Calculated properties

DFT (r2SCAN) gives La2Cu2Au3 intermetallic (space group C2/m, No. 12) an average of the 10 shortest interatomic distances from the Cu site of 2.933 Å.